First-principles data

Calculations on hexagonal Hf₃Rh₃Si₂Ge (P6̄, no. 174) with DFT-PBEsol (remark: doubtful: the cell and its end members may not have kept one structure) yield a ΔH_mix relative to HfRhGe (P6̄2m) and HfRhSi (P6̄2m) of -9.370 meV atom⁻¹.